First-principles data

## β-Ga2O3 (space group C2/m), Ca on Ga's site next to interstitial H, in its lowest form at each charge
HSEsol results
remark: the supercell may bias an open shell's anisotropy; not checked against measurements
slope of defect formation energy vs. (001) biaxial tensile strain, charge state +1, Fermi level at VBM: -229 meV/%
strain derivative of the defect formation energy under uniaxial tension along [100], charge state +1, Fermi level at the VBM: -63 meV/%

## α-Al2O3 (space group R-3c), complex of a Ca dopant on an Al site and a Hf dopant on an Al site, global-minimum configuration found for each charge state
HSE06 results
remark: the supercell may bias an open shell's anisotropy; not checked against measurements
slope of defect formation energy vs. (001) biaxial tensile strain, charge state +1, Fermi level at VBM: -564 meV/%
dE_f/dε for uniaxial stress ∥ [100] (ε > 0 in tension, q = +1, E_F = E_VBM, min. over orientations): -228 meV/%
formation energy change per unit tensile strain under [100] uniaxial stress, highest value over orientations, q = +1, E_F at the valence band maximum: -179 meV/%

## CaF2 (space group Fm-3m), complex of an O dopant on a F site and a F self-interstitial, global-minimum configuration found for each charge state
r2SCAN results
remark: the supercell may bias an open shell's anisotropy; not checked against measurements
slope of defect formation energy vs. (001) biaxial tensile strain, charge state -1, Fermi level at VBM: -81 meV/%
dE_f/dε for uniaxial stress ∥ [110] (ε > 0 in tension, q = -1, E_F = E_VBM, min. over orientations): -30 meV/%
formation energy change per unit tensile strain under [110] uniaxial stress, highest value over orientations, q = -1, E_F at the valence band maximum: -13 meV/%

## m-ZrO2, complex of a Ti dopant on a Zr site and an O self-interstitial, global-minimum configuration found for each charge state
DD-r2SCAN results
remark: the supercell may bias an open shell's anisotropy; not checked against measurements
slope of defect formation energy vs. (001) biaxial tensile strain, charge state +1, Fermi level at VBM: 114 meV/%
strain derivative of the defect formation energy under uniaxial tension along [100], charge state +1, Fermi level at the VBM: -2 meV/%

## baddeleyite-type HfO2, complex of a C dopant on an O site and a Sc dopant on a Hf site, global-minimum configuration found for each charge state
HSE06 results
remark: the supercell may bias an open shell's anisotropy; not checked against measurements
slope of defect formation energy vs. (001) biaxial tensile strain, charge state +2, Fermi level at VBM: -32 meV/%
strain derivative of the defect formation energy under uniaxial tension along [100], charge state +2, Fermi level at the VBM: 24 meV/%

## hexagonal GeO2, complex of an Al dopant on a Ge site and a N dopant on an O site, global-minimum configuration found for each charge state
r2SCAN results
remark: the pair may not be bound; the supercell may bias an open shell's anisotropy; not checked against measurements
slope of defect formation energy vs. (001) biaxial tensile strain, charge state -1, Fermi level at VBM: -34 meV/%
dE_f/dε for uniaxial stress ∥ [100] (ε > 0 in tension, q = -1, E_F = E_VBM, min. over orientations): -27 meV/%
formation energy change per unit tensile strain under [100] uniaxial stress, highest value over orientations, q = -1, E_F at the valence band maximum: 1 meV/%

## alpha-quartz SiO2 (space group P3_221), Au dopant on a Si site, global-minimum configuration found for each charge state
DD-r2SCAN results
remark: the supercell may bias an open shell's anisotropy; depends on the cell's size; not checked against measurements
dE_f/dε for biaxial strain in the (001) plane, tension positive, q = 0: -82 meV/%
minimum ∂E_form/∂ε over orientations, uniaxial tension along [100] with lateral relaxation, charge state 0: -65 meV/%
strain sensitivity of the defect formation energy under [100] uniaxial tensile stress, signed maximum over orientations (q = 0): 18 meV/%

## rutile SnO2 (space group P42/mnm), Hg on Sn's site, in its lowest form at each charge
HSE06 results
remark: the supercell may bias an open shell's anisotropy; not checked against measurements
dE_f/dε for biaxial strain in the (001) plane, tension positive, q = 0: -44 meV/%
dE_f/dε (uniaxial stress ∥ [100], tensile ε > 0, q = 0): -9 meV/%